Compound; System; Functional; Remark; ¹¹⁵In NQCC (C_Q) [MHz]; η (EFG)
amorphous indium gallium oxide with an atomic In:Ga ratio of 2:1; "In atom (with a share of the trapped electrons; neighbours O at 2.11, 2.12, 2.24 and 2.39 Å; nearest metal Ga at 2.65 Å; 3.33 Å from the defect) at interstitial H (charge -1; as a hydroxyl; nearest metals In at 2.4 Å, Ga at 2.4 Å, In at 2.6 Å, In at 2.6 Å and In at 3.1 Å)"; r2SCAN; "such values missed their lab check, which had only other elements; a learned potential made the glass; metals trap two of the electrons, and in HSE06 such forms are almost never as stable as charge +1; includes a lasting rearrangement of the glass; the sign means little, as η is near 1"; 332; 0.96
amorphous indium zinc oxide with an atomic In:Zn ratio of 2:1; "In atom (bonded to 5 O; 3.42 Å from the defect) at interstitial H (charge -1; as H on metal; nearest metals In at 1.9 Å, In at 1.9 Å, In at 2.5 Å, In at 3.1 Å and In at 3.4 Å)"; r2SCAN; "such values missed their lab check, which had only other elements; a learned potential made the glass; the structure isn't a minimum in HSE06; usually not the lowest form at this charge; includes a lasting rearrangement of the glass"; -130; 0.61